| crystal | space group | case | functional | remark | result |
|---|---|---|---|---|---|
| GeSiN2O | Cm | neutral Ge vacancy, under -1.5% of biaxial strain in the (001) plane (on the ordered crystal's own axes), 35-atom cell, from the pure elements | r2SCAN meta-GGA | doubtful: it includes the strain energy of another functional's geometry | defect formation energy 9.70 eV |
| (10-10) MnCu surface | No. 166 | 4.2 Å thin film | DFT (PBEsol) | doubtful | mean distance to the nearest neighbour 2.313 Å; distance between the film's outermost nuclei 3.497 Å; shortest distance between two atoms 2.191 Å |
| 2H-tungsten(IV) telluride | - | two-dimensional structure, 2-layer slab | rev-vdW-DF2 | doubtful | mean electron mass 0.46 electron masses |
| TiSi3O8 | No. 156 | - | r2SCAN meta-GGA | - | computed band gap 4.75 eV |